Simulation summary

δ-TiH2 (space group Fm-3m), -2.25% biaxial strain in the (110) plane; GGA-PBE; lowest zone-center optical phonon frequency (negative if imaginary): 1023 cm⁻¹
AlGaNSb (space group No. 156); HSE03; computed bandgap energy: 0.00 eV
W3MoO12 (space group Cm), -2.4% uniaxial strain along [100]; HSE06@PBE; computed bandgap energy: 2.59 eV
B2 RuTi, pressurized to 4.5 GPa; MACE-MPA-0 (machine-learned potential) (remark: without LO-TO splitting); highest Γ-point phonon frequency: 219 cm⁻¹
Mo3S5Se3Ta (space group No. 156), (0001)-plane biaxial strain: +2%; r2SCAN+D3(BJ) (remark: doubtful); maximum local spin moment: 0.456 μB
Ga2NP (space group No. 156), constrained to the Al2NP lattice; GGA-PBEsol (remark: without LO-TO splitting); highest Γ-point phonon frequency: 585 cm⁻¹
MoReTe4 (space group No. 187), pressurized to 2 GPa; rVV10; volumetric strain: -4.645 %
HfSi3C2Ge2 (space group P3m1); r²SCAN; N(E) within ~0.2 eV of EF: 0.255 states/eV per atom
YScGa2O6 (space group P-3m1), +3% biaxial strain in the (10-10) plane; CHGNet 0.3.0 (machine-learned potential); elastic strain energy: 14.24 meV atom⁻¹; mean in-plane stress σ∥ (positive = tensile): 5.998 GPa
ordered Mg0.5Zn0.5Se (space group No. 160); RPBE+U; atomic volume: 25.8 Å^3/atom
hcp Zn (space group P63/mmc), +2% uniaxial strain along [0001]; PBE+D3(BJ); N(E) within ~0.2 eV of EF: 0.186 states/eV per atom; uniaxial stress σ (positive in tension): 2.267 GPa
GeSnO2 (space group P4mm); rVV10; CBM effective mass: 0.31 m_e